Calculations on one triplet O2 molecule in amorphous SiO2 (at one cell's bottleneck, in a ring of 7 Si and 7 O atoms, centred 2.1 Å from the nearest atom of the undisturbed glass, closest contact O to O 2.59 Å, at the transition state) with r²SCAN+rVV10 (remark: a learned potential made the glass; the search can miss sites where the gas takes an electron or reacts) yield a harmonic wavenumber ν̃ of the highest-frequency guest mode in a rigid glass matrix of 1610 cm^-1, a 2nd highest harmonic frequency of the guest (host atoms fixed) of 250 cm^-1, a guest harm. vib. freq. (3rd highest, glass fixed) of 220 cm^-1, a 4th highest harmonic frequency of the guest (host atoms fixed) of 160 cm^-1 and a 5th highest harmonic frequency of the guest (host atoms fixed) of 160 cm^-1.
Calculations on an isolated pair of neutral Ar and Ti atoms (lowest electronic state found, relative to the separate atoms) with scalar-relativistic Hartree-Fock (remark: not checked against measurements) yield an interatomic potential at 0.5 Å of 869.0 eV, an interatomic potential at 0.6 Å of 525.3 eV, an interatomic potential at 0.7 Å of 329.9 eV, an interatomic potential at 0.8 Å of 204.2 eV, an interatomic potential at 0.9 Å of 130.3 eV and an interatomic potential at 1 Å of 88.12 eV.
Calculations on the reaction Hf(NEtMe)4 → Hf(NEtMe)3* + NEtMe* (Hf(NEtMe)4 = tetrakis(ethylmethylamido)hafnium) on amorphous Al₂O₃ film surface with an areal OH density of 7.2/nm² (10 Pa gas pressure, 2.22 nm² cell) with transition-state theory on rev-vdW-DF2//r²SCAN+rVV10 (remark: this method missed its lab check on sticking probabilities; includes a surface proton's move; one patch of a glass that a learned potential made; the product can fall back, so it assumes a further step that takes 1 s; the slab has a lower form; with estimated vibrations) yield a log10 of net reaction events per site per second at 150 °C, disregarding competing reactions of -4.6, a log10 of net reaction events per site per second at 250 °C, disregarding competing reactions of -7.1, a log10 of net reaction events per site per second at 350 °C, disregarding competing reactions of -8.8 and a log10 of net reaction events per site per second at 450 °C, disregarding competing reactions of -10.1.
With harmonic transition-state theory on RPBE//rev-vdW-DF2, we obtain for the loss of one H atom from adsorbed CH₃C(CH₂)OH to the Cu(111) surface, leaving CH₃C(CH)OH* and H* a log10 of the reverse rate constant in s⁻¹ at 300 °C, per site at unit coverages of 6.2 and a log10 of the reactive uptake coefficient per gas-surface collision at T = 300 °C of -16.1.